Simulation summary

| Crystal | Space group | Case | Functional | Moment within spheres of topmost atoms (Mn) [μB] |
|---|---|---|---|---|
| MnIrSi | Pnma | (100) surface, ending in Mn over Ir | r2SCAN meta-GGA | 4.04 |